Crystal  Symmetry  System  Method  Remark  Result  experiment
F6MgZn2  P-31m, #162  (10-10) surface, 4.4 Å thick film  DFT-PBEsol  -  surface formation energy 0.74 J/m2  -
AlCTi3  R-3m, #166  molybdenum at the aluminum position, substituted fraction x = 1/7  DFT-PBEsol  -  substitutional energy 1.77 eV  -
Ga2HgPo4  I-42m, #121  -  PET-MAD-S 1.6 (machine-learned potential)  -  lowest zone-center optical phonon frequency (negative if imaginary) 37.68 cm^-1  -
Heusler Cu2GdIn  -  -  DFT-r2SCAN  -  electronic DOS in a window of about ±0.2 eV centered on the Fermi energy 0.329 states/eV per atom; mean carrier speed at the Fermi energy 7.023 10⁵ m/s; spin polarisation near the Fermi level -17.21 %; maximum atom-resolved spin moment 6.823 Bohr magnetons  -
Au4InSrZn  -  film, in (100) orientation,, thickness of about 7 Å, with substitution of the outermost Au by Cu  GAM  doubtful  electronic DOS in a window of about ±0.2 eV centered on the Fermi energy 0.356 states/eV per atom  -
CrF6Sr  R-3m, #166  (11-20) surface, 10.7 Å thick film  DFT-PBEsol  doubtful: two programs disagree under PBEsol  spin polarisation near the Fermi level 100 %  -
Cr2Pd2Ag3Au  Fmmm  -  SevenNet-l3i5 (machine-learned potential)  doubtful: it relaxed to a cell whose proportions differ from the given one's by over 8%  arithmetic mean of the Voigt and Reuss shear moduli 37.56 GPa; VRH Young's modulus 101.5 GPa; highest phonon frequency at q = 0 for the cell used in the calculation 189.8 cm^-1; E_mix (ref. CrPdAu2 and CrPdAg2, both P4/mmm) -10.48 meV atom⁻¹; Poisson's ratio from the Hill-averaged bulk and shear moduli 0.351; longitudinal wave velocity of the polycrystalline aggregate 3.986 km/s  -
anti-ThCr2Si2-type BiLa2O2  -  silver at the bismuth position, substituted fraction x = 1/5  DFT-r2SCAN  -  electronic DOS in a window of about ±0.4 eV centered on the Fermi energy 0.198 states/eV per atom  -
As3Ga2In5P4  Cm, #8  -  DFT (LDA)  -  calculated energy of the lowest unoccupied state relative to the highest occupied state 0.000 eV  -
ordered CdS0.625Te0.375  Cm, #8  -  rev-vdW-DF2  -  calculated energy of the lowest unoccupied state relative to the highest occupied state 0.000 eV  -
CoCu4Al2  R-3m  Fe substituting for Cu (next to 12 Cu), 25% Fe  DFT-r2SCAN  -  electronic DOS in a window of about ±0.4 eV centered on the Fermi energy 0.509 states/eV per atom; spin polarisation near the Fermi level -43.57 %; M_tot per cell 4.275 Bohr magnetons; maximum atom-resolved spin moment 3.040 Bohr magnetons  -
PSb2Y3  I4/mmm, #139  (100) surface, 4.2 Å thick film  DFT-r2SCAN  -  calculated E_g (direct) 1.227 eV  -
Au4Al3  I4/mmm  (110) surface, 9.8 Å film  DFT-HSE06  -  electronic DOS in a window of about ±0.2 eV centered on the Fermi energy 0.274 states/eV per atom  -
rock-salt VN  Fm-3m  -  DFT-r2SCAN  -  calculated band gap 0.00 eV  band gap 0 eV (NaCl type, a metal, no gap)
Fe6Ge2Mn3Si  Immm, #71  -  PET-OMat-S (machine-learned potential)  -  arithmetic mean of the Voigt and Reuss shear moduli 108.6 GPa; VRH Young's modulus 285.1 GPa; highest phonon frequency at q = 0 for the cell used in the calculation 348.7 cm^-1; E_mix (ref. MnFe2Si and MnFe2Ge, both Fm-3m) 2.582 meV atom⁻¹; Poisson's ratio from the Hill-averaged bulk and shear moduli 0.313; longitudinal wave velocity of the polycrystalline aggregate 6.947 km/s  -
Cd2HgTe3  Cmc21, #36  -  DFT-r2SCAN  -  arithmetic mean of the Voigt and Reuss shear moduli 13.60 GPa; VRH Young's modulus 36.65 GPa; E_mix (ref. CdTe and HgTe, both P63mc) 3.852 meV atom⁻¹; Poisson's ratio from the Hill-averaged bulk and shear moduli 0.348; longitudinal wave velocity of the polycrystalline aggregate 3.038 km/s; S-wave velocity of the polycrystalline material 1.466 km/s  -
S4SnW  P-3m1, #164  -  CAM-B3LYP  -  calculated largest eigenvalue gap in the neighborhood of the Fermi level 2.936 eV; calculated energy of the lowest unoccupied state relative to the highest occupied state 2.936 eV  -
Ti2Sn  P63/mmc  Zr substituting for Ti (14-fold site), 1 in 24  DFT-PBEsol  -  electronic DOS in a window of about ±0.4 eV centered on the Fermi energy 0.895 states/eV per atom  -
Cu2GeTe4Zn  I-4, #82  tin at the copper position (site 1 of 2), substituted fraction x = 1/10  DFT-HSE06  doubtful: it includes the strain energy of another functional's geometry  substitutional energy 2.07 eV  -
CdI2O2Pb2  C2/m, #12  2D slab, 2L  HISS  -  m_e* 0.33 m₀  -
F2HfO6P2  P-3m1, #164  2D slab, thickness 1 layer  DFT (LDA)  -  ionization energy 8.21 eV  -
AgHg2S4Tl  I-42m, #121  antimony at the mercury position, substituted fraction x = 1/8  DFT-HSE06  -  calculated largest eigenvalue gap in the neighborhood of the Fermi level 0.420 eV; calculated energy of the lowest unoccupied state relative to the highest occupied state 0.000 eV  -
W4Ir5Zn  P4/mmm  neutral C interstitial, 40-atom cell  DFT-r2SCAN  -  largest host-atom relaxation distance 0.158 angstrom  -
GdCuGe  P63/mmc  (11-20) surface, 8.4 Å film  DFT-HSE06  -  work function 3.77 eV  -